DFT results

vacant Si site near the boundary between Si2N2O and a Si(001) substrate, 3.5 Å on the silicon side of interface no. 1 / r2SCAN (remark: one site in one model; a nearby site is lower; a lower state of another sort isn't counted; a broken-symmetry spin state; the same calculation in HSE06 missed its lab check) / transition level above valence band of Si (0/-1) 0.53 eV